Simulation summary

| formula | symmetry | system | method | remark | result |
|---|---|---|---|---|---|
| AgCl3K | R-3c | biaxially strained by -1.6% in the (0001) plane | HSE06 hybrid DFT | doubtful: the run may have ended in a false, metastable or unconverged electronic or spin state | density of states within about 0.2 eV of the Fermi energy 0.217 states/eV per atom |
| Nb2PdSe6 | C2/m | biaxially strained by -0.75% in the (100) plane | r2SCAN+D3(BJ) | - | density of states within about 0.2 eV of the Fermi energy 0.508 states/eV per atom; energy relative to the unstrained structure 0.666 meV/atom; average of the two in-plane principal stresses (tension taken as positive) -0.581 GPa |
| Ti2V2C3 | R3m | - | r2SCAN meta-GGA | - | density of states within about 0.2 eV of the Fermi energy 0.419 states/eV per atom |
| FeRu5Si4 | P4/mmm | - | AM05 | not the ground state; doubtful | density of states within about 0.2 eV of the Fermi energy 0.406 states/eV per atom |
| OV6 | P-31m | lattice fixed to that of Fe6O | HSE06 hybrid DFT | - | density of states within about 0.2 eV of the Fermi energy 0.941 states/eV per atom |
| AlNb2Ta | P4/mmm | - | WC | - | density of states within about 0.2 eV of the Fermi energy 0.651 states/eV per atom; avg. Fermi velocity v_F 3.468 10⁵ m/s; Voigt–Reuss–Hill shear modulus 67.79 GPa; Young's modulus (Voigt–Reuss–Hill average) 179.8 GPa; elastic constant C11 245.4 GPa; elastic constant C12 151.7 GPa |
| O6Pb2TaZr | Fm-3m | - | DFT-LDA | - | density of states within about 0.2 eV of the Fermi energy 0.420 states/eV per atom |
| F6K2W | P-62m | - | r2SCAN meta-GGA | - | density of states within about 0.2 eV of the Fermi energy 0.989 states/eV per atom |
| Fe3GeN | Cmcm | - | DFT (PBEsol) | - | density of states within about 0.2 eV of the Fermi energy 0.830 states/eV per atom; spin polarisation near the Fermi level -49.31 %; largest atomic spin magnetic moment 1.634 μ_B |
| O2PdZn | R-3m | - | HSE06 hybrid DFT | - | density of states within about 0.2 eV of the Fermi energy 0.416 states/eV per atom; avg. Fermi velocity v_F 6.215 10⁵ m/s |
| AgGaSe2 | R-3m | - | WC | - | density of states within about 0.2 eV of the Fermi energy 0.079 states/eV per atom |
| CuLa2O6Pd | R-3 | biaxially strained by +2% in the (0001) plane | DFT-LDA | - | density of states within about 0.2 eV of the Fermi energy 0.555 states/eV per atom |
| SnTe | I4/mmm | - | SCAN+rVV10 | - | density of states within about 0.2 eV of the Fermi energy 0.221 states/eV per atom; avg. Fermi velocity v_F 6.296 10⁵ m/s |
| Ge2IrLa | Cmcm | - | DFT-LDA | - | density of states within about 0.2 eV of the Fermi energy 0.527 states/eV per atom |
| Cu7Si2 | P-3m1 | - | DFT-LDA | - | density of states within about 0.2 eV of the Fermi energy 0.238 states/eV per atom |
| Ga | Im-3m | - | HSE03 | - | density of states within about 0.2 eV of the Fermi energy 0.354 states/eV per atom; avg. Fermi velocity v_F 18.77 10⁵ m/s |
| CeNiSi | I41md | - | HISS | - | density of states within about 0.2 eV of the Fermi energy 0.600 states/eV per atom |
| Sc4CAs2 | I4/mmm | - | HSEsol | - | density of states within about 0.2 eV of the Fermi energy 0.638 states/eV per atom |
| Ir3Y2Zr | P4/mmm | biaxially strained by -2% in the (001) plane | r2SCAN meta-GGA | doubtful | density of states within about 0.2 eV of the Fermi energy 0.348 states/eV per atom; energy relative to the unstrained structure 13.17 meV/atom |
| InSSc2 | R3m | - | DFT (PBEsol) | - | density of states within about 0.2 eV of the Fermi energy 0.547 states/eV per atom; avg. Fermi velocity v_F 3.599 10⁵ m/s |
| tetragonal Mo2N | - | +3.6% [110]/[001] shear strain | HSE06 hybrid DFT | - | density of states within about 0.2 eV of the Fermi energy 0.522 states/eV per atom |
| CoMn5 | P-62m | - | DFT (PBEsol) | - | density of states within about 0.2 eV of the Fermi energy 1.208 states/eV per atom |
| In6PbSr2 | P-3m1 | - | r2SCAN meta-GGA | - | density of states within about 0.2 eV of the Fermi energy 0.438 states/eV per atom |
| AlInY | P-62m | lattice fixed to that of InYZn | r2SCAN+rVV10 | - | density of states within about 0.2 eV of the Fermi energy 0.539 states/eV per atom |